First-principles data

Task: estimate the r2SCAN+rVV10 result for monoclinic C17H18Br2N2O (C2/c).
Answer: mean atoms-in-molecules (AIM) charge on C 0.17 e, mean atoms-in-molecules (AIM) charge on H 0.05 e, mean atoms-in-molecules (AIM) charge on O -1.20 e, mean atoms-in-molecules (AIM) charge on N -1.22 e and mean atoms-in-molecules (AIM) charge on Br -0.06 e

Task: estimate the r2SCAN result for tetragonal NbMnIr2 intermetallic (P4/mmm).
Answer: 4d orbital population per Nb atom (occupied states) 4.2, Nb 4d-band center vs. E_F (occupied states) -3.69 eV, 3d orbital population per Mn atom (occupied states) 5.6, Mn 3d-band center vs. E_F (occupied states) -2.83 eV, 5d orbital population per Ir atom (occupied states) 8.0 and Ir 5d-band center vs. E_F (occupied states) -3.53 eV

Task: estimate the r2SCAN result for Nb4CuC2S (P-6m2).
Answer: principal component of the electric field gradient at the copper site -5.05 ×10²¹ V/m², asymmetry parameter of the electric field gradient at Cu 0.00, absolute value of the nuclear quadrupole coupling constant of copper 26.8 MHz, highest zero-field quadrupole resonance frequency of the Cu nuclei 13.4 MHz, principal component of the electric field gradient at the carbon site 0.24 ×10²¹ V/m² and asymmetry parameter of the electric field gradient at C 0.00

Task: estimate the r2SCAN result for monoclinic Ba2CuZn2 intermetallic (C2/m).
Answer: average Bader volume of Ba 31.8 Å³, average Bader volume of Cu 25.3 Å³ and average Bader volume of Zn 30.6 Å³

Q: What does r2SCAN+rVV10 give for rhombohedral LiCeTe2 (lithium cerium telluride) (R-3m)?
A: The in-plane electron effective mass m*_ab is 1.4 m0 and the electron mass parallel to the c-axis is 1.1 m0.

Task: estimate the r2SCAN result for orthorhombic Sc2GaGe2 (scandium gallium germanide) (Immm).
Answer: unscreened intraband plasma energy 4.55 eV, lowest principal unscreened plasma frequency 3.13 eV, energy of the lowest-lying plasmon 15.35 eV, solar absorptance of an opaque sample 44 %, light transmittance τ_v of a 10 nm layer 25 % and hyperbolic window width 0.00 eV

Q: What does r2SCAN+rVV10 give for K2YPuTe4 (P2/m)?
A: The 3p orbital population per K atom (occupied states) is 6.0, the DOS-weighted average of E − E_VBM over occupied K 3p states is -14.00 eV, the 4d orbital population per Y atom (occupied states) is 1.8, the 6d orbital population per Pu atom (occupied states) is 2.1, the 5f orbital population per Pu atom (occupied states) is 5.3 and the DOS-weighted average of E − E_VBM over occupied Pu 5f states is -0.71 eV.

Task: estimate the r2SCAN+U+rVV10 result for NiSeO2 (C2).
Answer: mean atoms-in-molecules (AIM) charge on Ni 0.92 e, mean atoms-in-molecules (AIM) charge on Se 1.27 e and mean atoms-in-molecules (AIM) charge on O -1.09 e